Calculated properties

Task: estimate the DFT-r2SCAN result for AgRbCsP (P21/m, #11).
Answer: directional harmonic mean hole mass ⟨1/mh*⟩⁻¹ 1.546 m₀

Task: estimate the DFT-r2SCAN result for ordered CaAl1.5Ga0.5B2O7 (R3, #146).
Answer: formation energy -2.98 eV per atom

Q: What does PET-OMat-S+D3(BJ) (machine-learned potential) give for C6H8Al2O4 (P-1, #2) (+1% uniaxial strain along [001])?
A: The E_strained − E_unstrained is 0.040 meV atom⁻¹ and the uniaxial stress (tension positive) is 0.118 GPa.

Task: estimate the rigid-ion Morse (force field) result for tetragonal TiSrO3 (I4/mcm, #140) (-2% biaxial strain in the (001) plane) (remark: doubtful).
Answer: E_strained − E_unstrained 8.252 meV atom⁻¹ and average of the two in-plane principal stresses (tension taken as positive) -5.652 GPa